{"formula": "Cr3Ni12Zn", "sg": "P4/mmm", "xc": "DFT-r2SCAN", "ω_p [eV]": 2.88, "root mean square (RMS) electron velocity on the Fermi surface [×10⁵ m/s]": 1.93, "bulk resistivity × electron mean free path [×10⁻¹⁶ Ω m²]": 14.7, "lowest Drude plasma frequency [eV]": 1.69, "largest principal plasma frequency [eV]": 3.31, "electrical resistivity times electron mean free path (ρ·λ) for transport along the best axis [×10⁻¹⁶ Ω m²]": 11.0}
{"formula": "Y4PtAuSe2", "sg": "P2/m", "xc": "r²SCAN+rVV10", "mean interband ε″ (800–2500 nm)": 19}
{"formula": "RbGdSeS", "sg": "R3m", "xc": "r²SCAN+rVV10 shifted to the HSE06 gap", "n(0)": 2.23, "electronic part of the relative permittivity (ε_el)": 4.98, "589 nm refractive index": 2.36, "static electronic birefringence": 0.109, "589 nm birefringence": 0.152, "Abbe number": 12}
{"formula": "Sr3Al2P4", "sg": "Pnnm", "xc": "r²SCAN+rVV10", "aluminum electric field gradient (V_zz) [×10²¹ V/m²]": -1.03, "EFG asymmetry parameter η at the Al site": 0.59, "Al quadrupolar coupling magnitude [MHz]": 3.65, "highest-frequency Al NQR line [MHz]": 1.03}